First-principles data

| Formula | Space group | Case | Theory | Remark | Result |
|---|---|---|---|---|---|
| amorphous-phase WO3 | - | reaction W-O + HCl → W-Cl + H-O of one molecule with one W-O bond, 3-bond average, typical sites | r2SCAN on r2SCAN+rVV10 geometries | barely checked against measurements; a learned potential made the glass; its cells are open ones, with large voids; probably about 0.2 eV too low, to judge by coupled cluster on molecules; the search is unsure in glasses with a metal; at some sites the attacked bond doesn't fully break | transition-state energy relative to the gas-phase molecule and pristine glass 0.79 eV |
| clean α-Al2O3(0001) surface | - | N atom (bonded to 2 C and Si, and to Al of the surface; one of 2 alike) of intact adsorbed SiH2(NMe2)2, adsorbate coverage of 0.73 per nm² | r2SCAN+rVV10 | partly dissociated, with a bond stretched by over 18%; a bond of the surface opens | nitrogen–carbon bond length 1.47 Å; nitrogen–silicon bond length 2.04 Å; adsorbate–surface N–Al bond length 1.87 Å; perpendicular height above the outermost heavy atom of the adsorbate-free substrate 2.3 Å |
| amorphous multicomponent oxide with In, Ga and Zn cations in a mole ratio of 5:1:6 | - | O atom (bonded to 2 In and 2 Zn; 2.80 Å from the defect) at an O vacancy with one H 2.7 Å away (charge -1; as H on metal; the missing O was bonded to 1 In and 3 Zn; the metals nearest to the vacant site are Zn at 1.6 Å, Zn at 1.8 Å, In at 2.0 Å, Zn at 2.2 Å and Zn at 3.1 Å) | HSE06 on r2SCAN geometries | such values missed their lab check; a learned potential made the glass; it may ionize in a larger cell; metals trap two of the electrons, and in HSE06 such forms are almost never as stable as charge +1 | C_Q(¹⁷O) -3.30 MHz |
| single Mn adatom at a triangular-microfacet step edge (B step) on the (111) face of Rh | - | - | transition-state theory on PBEsol | the same calculation in r2SCAN+rVV10 missed its lab check on barriers; only a scale, as the barrier is under 3 kT | terrace hopping rate per path at 400 °C 2e+11 s⁻¹ |
| O-deficient site (V_O) with added F close to the a-Al2O3/a-InGaZnO4 interface | - | at a depth of 6.6 Å in amorphous InGaZnO4 from interface 2 | HSE | one site in one model; a lower structure may be missing; not checked against measurements | binding energy (positive if bound) relative to interstitial F 6.3 Å into the amorphous InGaZnO4, Fermi level at the VBM of amorphous InGaZnO4 1.46 eV |
| surface-hydroxylated anatase TiO2(001) (4.7 OH_t/nm²) | - | surface Ti atom (bonded to 5 O, and to S of the adsorbate; 1.6 Å below the adsorbate-free surface's top heavy atom) beside intact adsorbed HexSH, adsorbate coverage of 0.78 per nm² | r2SCAN ΔSCF on r2SCAN+rVV10 geometries | its lab check passed, but had no case like this; the real surface's full reconstruction is left out; its calibration, in a metal, may not carry over; less sure for a transition metal in a compound | binding energy Eb of the titanium 2p3/2 level with respect to the vacuum level of the surface without adsorbates (calibrated to one measured line) 463.32 eV |
| amorphous multicomponent oxide with In, Ga and Zn cations in a mole ratio of 1:3:6 | - | Zn atom (bonded to 4 O; 3.58 Å from the defect) at interstitial H (charge -1; as H on metal; nearest metals Ga at 1.6 Å, Ga at 2.0 Å, Ga at 2.9 Å, In at 3.0 Å and Zn at 3.3 Å) | r²SCAN | such values missed their lab check; a learned potential made the glass; usually not the lowest form at this charge | ⁶⁷Zn quadrupole coupling C_Q (eQV_zz/h) 9.4 MHz; asymmetry parameter η of the electric field gradient tensor 0.55 |
| Ir(111) slab with a p(2×2) array of O adatoms in threefold fcc positions (¼ monolayer) | - | Cl atom (bonded to W; Cl-W 2.26 Å) of intact adsorbed WOCl4, adsorbate coverage of 0.98 per nm² | r2SCAN+rVV10 | partly dissociated, with a bond stretched by over 18%; at best metastable, as a reacted form is lower; a bond of the surface opens | perpendicular height above the outermost heavy atom of the adsorbate-free substrate 3.3 Å |
| Si dangling bond back-bonded to two O atoms and one Si atom near the SiO2/Si0.75Ge0.25(110) interface (Si0.75Ge0.25 strained to Si) | - | 1.4 Å into the amorphous SiO2 from interface 1, total charge 0, reaction: Si-Cl + H2O → Si-OH + HCl | r2SCAN + transition-state theory with a kT/h prefactor | one path at one site in one model; a higher saddle may be missing; not checked against measurements | log10 of the ZPE-corrected forward rate constant in s⁻¹ at 125 °C -0.2; log10 of the ZPE-corrected forward rate constant in s⁻¹ at 400 °C 5.4; log10 of the ZPE-corrected reverse rate constant in s⁻¹ at 125 °C -1.9; log10 of the ZPE-corrected reverse rate constant in s⁻¹ at 400 °C 4.4 |
| MgZnSe2 (magnesium zinc selenide) | P-4m2, tetragonal | Sb substituting for Zn (SbZn), alloy with an ordered atomic arrangement | r2SCAN+rVV10 with HSE06 band edges | - | ZPL (h⁺ capture at q = 0) 2.00 eV; relaxation energy for hole capture in charge state 0 0.78 eV; mean phonon energy of the q → q + 1 hole-capture transition with q = 0 16 meV; S (Huang–Rhys, lower bound) for h⁺ capture at q = 0 49.5; classical barrier for nonradiative hole capture in charge state 0 0.48 eV; emission FWHM at room temperature for hole capture in charge state 0 0.48 eV |
| Si2H6* → SiH3SiH2* + H* on the Ni/Si-terminated NiSi(010) surface (lattice parameters b < a < c) | - | - | harmonic transition-state theory on optB88-vdW//rev-vdW-DF2 | the same calculation in rev-vdW-DF2 missed its lab check on barriers; further bonds break past the saddle | log10 of the reverse reaction rate per site in s⁻¹ at unit coverages and 300 °C 6.8; log10 of the reaction probability per incident gas molecule at 300 °C 0.0 |
| amorphous multicomponent oxide with In, Ga and Zn cations in a mole ratio of 2:3:1 | - | O atom (of a hydroxyl; neighbours Zn at 2.02 Å (which has 4 O), In at 2.19 Å (6 O), In at 2.25 Å (6 O); H at 1.017 Å; 1.02 Å from the defect) at interstitial H (charge +1; as a hydroxyl; nearest metals Ga at 2.5 Å, In at 2.6 Å, Zn at 2.7 Å, In at 2.8 Å and Ga at 2.8 Å) | r2SCAN with a full core hole | such values missed their lab check; a learned potential made the glass | O K-edge XAS onset shift vs. the same atom in the defect-free structure 1.66 eV; shift in the center of gravity of the O K-edge absorption relative to the same atom without the defect 1.38 eV |
| (10-10)-oriented β-Si3N4 covered by NH2 and NH species at respective areal densities of 4.5 and 4.5 per nm² | - | etch step (*N)2SiF2 + HF(g) → (*N)SiF3 + *NH (HF breaking the Si-N back bond; once the site has reacted with 1 HF), A_cell = 1.32 nm² | RPBE//r2SCAN+rVV10 | not checked against measurements; other bonds change too | reaction energy ΔE at the best site identified (product minus isolated reactants) -0.79 eV |
| interfacial N dangling bond backed by two Ga and one Al, with F added, in Si3N4 on the polar faces of Al0.25Ga0.75N | - | 1.1 Å deep in Al0.25Ga0.75N, interface 2, N-face (000-1) Al0.25Ga0.75N/Si3N4 | HSE | one site in one model; one charge is only metastable; a lower structure may be missing; a nearby site is lower; a lower state of another sort isn't counted; involves a charge at which the stack's own anions bond to each other; the carrier is trapped on other atoms nearby; this method missed its lab check | Et − Ev (+3/+2), Al0.25Ga0.75N -0.80 eV |
| amorphous In-Zn-O with In:Zn = 5:1 | - | O atom (bonded to 4 In at 2.08 to 2.61 Å), non-defective cell, melt-quench realization 4 | HSE06 on r2SCAN geometries | such values missed their lab check; a learned potential made the glass | C_Q(¹⁷O) 3.79 MHz |
| 2H-MoSe2 | - | interstitial Li atom (Li_i) | DD-RSH-CAM + a hydrogenic model with r2SCAN's band mass | a lower state may be missing; this method missed its lab check | transition level ε(0/+) measured from the VBM 1.33 eV; transition level ε(0/+) measured down from the CBM 0.05 eV |
| bare Cu(100) | - | ordered monolayer of the thiol C11H22S (R-SH → RS* + ½ H2, R = undec-10-enyl), 5.26 molecules per nm², 2 per cell | optB88-vdW on rev-vdW-DF2 geometries | not checked against measurements; noisy by about 0.05 eV | Φ_bare 4.85 eV |
| 4H-SiC | P6_3mc, hexagonal | Cl substituting for C complexed with a Si vacancy (ClC–VSi), Si_h–C_k site pair, total magnetization 1 μ_B (q = +2) and 2 μ_B (q = +1) | r2SCAN + one-dimensional multiphonon theory with HSE06 coupling | the spin is unsure; may be a broken-symmetry spin state; other routes probably dominate; such values missed their lab check badly, and real capture can be far faster | direct multiphonon-emission cross section for valence-band hole capture at room temperature, q = +1 5.6e-18 cm² |
| InGaZnO4 in a low-density amorphous state at 4.75 g/cm³ | - | In atom (bonded to 6 O; 3.69 Å from the defect) at an O vacancy (charge +2; the missing O was bonded to 3 In and 1 Ga; nearest metals In at 2.0 Å, In at 2.2 Å, Ga at 2.4 Å, In at 2.8 Å and Zn at 3.6 Å) | r²SCAN | such values missed their lab check, which had only other elements; a learned potential made the glass; includes a lasting rearrangement of the glass | nuclear quadrupole interaction constant C_Q(¹¹⁵In) -244 MHz; asymmetry parameter η of the electric field gradient tensor 0.62 |
| amorphous In-Zn-O with In:Zn = 1:3 | - | Zn atom (bonded to 4 O; 3.94 Å from the defect) at interstitial H (charge -1; as H on metal; nearest metals Zn at 1.6 Å, Zn at 1.9 Å, In at 2.2 Å, Zn at 3.0 Å and Zn at 3.1 Å) | r²SCAN | not checked against measurements; a learned potential made the glass; usually not the lowest form at this charge; without the cell's charged background, about 0.2 eV higher per unit of positive charge; with the core hole its sign may differ | Zn 1s binding energy shift in the initial-state approximation, relative to the Zn mean in the pristine film 0.00 eV; ΔEB(Zn 1s, initial state) with respect to the same site in the defect-free cell 0.03 eV |
| amorphous Ga-Zn-O with Ga:Zn = 5:1 | - | O atom (bonded to 2 Ga and 1 Zn; 3.71 Å from the defect) at interstitial H (charge -1; as H on metal; nearest metals Ga at 1.7 Å, Ga at 1.9 Å, Ga at 2.7 Å, Ga at 3.3 Å and Ga at 3.4 Å) | LAK on r2SCAN geometries | such values missed their lab check; a learned potential made the glass; usually not the lowest form at this charge | C_Q(¹⁷O) 5.38 MHz |
| free-standing HfO2 slab (parent phase: monoclinic P21/c, orientation: (001), cation layers: 6) | - | 2×1 cell, bare, doped with 1 N for O and 1 F for O per 53 Å² cell, dopants in the middle layers | PBEsol on r2SCAN+rVV10 geometries | not checked against measurements | N substitution energy, HF and NH3 consumed and H2O produced 1.829 eV per N; magnitude of the dopant-induced change in the vacuum potential step across the slab 0.42 eV |
| alpha-quartz GeO2 | - | interstitial H atom complexed with an interstitial H atom (H_i–H_i), charge +1, spin 1/2, about C1 symmetry, nucleus: O with 1 H at 0.98 Å and 2 Ge at 1.80 to 2.19 Å, 2.19 Å from the atom with the most spin | PBEsol on HSE06 geometries | this charge is never the stable one | isotropic ¹⁷O hyperfine constant A_iso -202 MHz; anisotropic part b of the ¹⁷O hyperfine interaction (A∥ = a_iso + 2b) -16.2 MHz; ¹⁷O quadrupole coupling constant 7.12 MHz; Voronoi spin population of the atom 0.121 electrons |
| MFM capacitor at V = 0 (film: Pca21 HfO2 (001), both electrodes: TiN (111) with Ti termination) | - | 8 cation planes thick, rock-salt TiN strained to fit the film, abrupt single-domain model, polarization counted from cubic fluorite, with 1/2 O removed and 1/2 F added for each outermost cation at its top interface, polarized toward the top interface | PBEsol on r2SCAN+rVV10 geometries | not checked against measurements | top-interface CBO shift from the stoichiometric-interface value -0.24 eV |